DFT results

r2SCAN+rVV10 gives rock salt-type Al0.75Sc0.25N:Ca,Ti (8.33% Ca, 8.33% Ti, relative to all cations) (stress-free, one quasi-random Al28Sc12Ti4Ca4N48 cell) an effective coordination number (ECN) of Al of 5.6, a mean bond length at Al sites of 2.060 angstrom, an effective coordination number (ECN) of Sc of 5.8, a mean bond length at Sc sites of 2.181 angstrom, an effective coordination number (ECN) of Ca of 5.8 and a mean bond length at Ca sites of 2.286 angstrom.

B3LYP-D4/C-PCM with no outer waters gives Ru(C3H4N2)2(H2O)4²⁺ (aq) (octahedral, singlet, ligand bound by 2 ring N, protonated at ring N ×2; ligand, in any protonation state: imidazole) a distance from the Ru center to the ligand's coordinated ring nitrogen of 2.035 angstrom, a length of the shortest Ru–OH₂ bond of 2.140 angstrom and a longest Ru–O(H2O) bond of 2.192 angstrom.

harmonic transition-state theory on RPBE//rev-vdW-DF2 gives the reaction CN* → C* + N* on Al/Cu-terminated η2-CuAl(001) (axes b < c < a) a 200 °C forward rate constant, log10(k/s⁻¹) of -19.1, a 300 °C forward rate constant, log10(k/s⁻¹) of -13.7, a 400 °C forward rate constant, log10(k/s⁻¹) of -9.8 and a log10 of the backward rate constant in site⁻¹ s⁻¹ at 300 °C and unit coverages of -3.7.

HISS predicts that Sn on Ga's site next to a vacancy of Ga in zinc-blende GaAs [F-43m] (net spin 1 μB at charge -1 and 0 μB at charge -2) (remark: such values missed their lab check) has a relaxation energy in charge state -1, from the equilibrium geometry of charge state -2 of 0.23 eV, a mean number of phonons emitted (Huang–Rhys factor) on relaxing in charge state -1 from the charge -2 geometry of 18, an effective phonon energy ħΩ in charge state -1, along the -1/-2 configuration coordinate of 12 meV, a relaxation energy in charge state -2, from the equilibrium geometry of charge state -1 of 0.35 eV, a mean number of phonons emitted (Huang–Rhys factor) on relaxing in charge state -2 from the charge -1 geometry of 24 and an effective phonon energy ħΩ in charge state -2, along the -1/-2 configuration coordinate of 14 meV.

RPBE//r2SCAN+rVV10 gives the reaction O-H* + MgCp2 → O-Mg(C5H5)* + CpH (first ligand exchange) on hydroxylated monoclinic HfO2(-111), with 2.3 terminal OH and 2.3 bridging OH per nm² (1.31 nm² cell) (remark: r2SCAN+rVV10 missed its lab check on barriers; a higher saddle may lie on the way; a lower path may exist; other bonds change too) a ΔE‡ relative to separated reactants of 0.84 eV and an activation barrier for the reverse reaction, starting from the adsorbed products of 0.89 eV.

r2SCAN+rVV10 predicts that the etch step (*O)2SiF2 + HF(g) + HF(g) → (*O)SiF3 + *OH + HF(g) (HF breaking the Si-O back bond, with a second HF as the proton's relay; once the site has reacted with 1 HF) on a-SiO2 with 4.1 F atoms/nm² (at the Si that starts bonded to F at 1.56, F at 1.57, O at 1.60 and O at 1.60 Å, whose 1.60 Å bond breaks, 1.45 nm² cell) (remark: not checked against measurements; one patch of a glass that a learned potential made; one site of one small amorphous model; the surface is metastable, as it has a lower form) has a combined adsorption energy E_ads of both molecules in the pre-reaction complex (negative if favourable) of -1.00 eV, a ΔE (separated reactants → separated products) of -0.73 eV, a reaction energy from separated reactants to adsorbed products of -1.15 eV and a desorption energy E_des of the volatile product of 0.42 eV.

LAK on r2SCAN geometries gives an In atom (bonded to 5 O and 1 H; to 6 O without the defect; 1.94 Å from the defect) at an O vacancy holding two H (charge +2; as one H on metal and a hydroxyl; the missing O was bonded to 4 In; nearest metals In at 1.9 Å, In at 2.0 Å, In at 2.4 Å, In at 2.6 Å and In at 3.3 Å) in a-InZnO (In:Zn = 2:1) (remark: such values missed their lab check, which had only other elements; a learned potential made the glass; includes a lasting rearrangement of the glass) a ¹¹⁵In nuclear quadrupole coupling constant (C_Q) of -210 MHz.

HSE06-D3(BJ)//r2SCAN+rVV10 with a ωB97M-V cluster correction predicts that the etch step (*Ge)2(*GeI)GeI + HI(g) → (*Ge)(*GeI)GeI2 + *GeH (HI breaking the Ge-Ge back bond) on (100) germanium with a 2×1 dimer reconstruction and every dimer atom singly I-terminated (1.28 nm² cell) (remark: r2SCAN+rVV10 missed its lab check on barriers; a higher saddle may lie on the way; a lower path may exist) has an activation energy from the adsorbed state of 2.88 eV, an E(TS) − E(separated reactants) of 2.60 eV, a reverse activation energy of 1.66 eV and an overall activation barrier ΔE‡ (largest uphill difference between any state and a subsequent one) of 2.88 eV.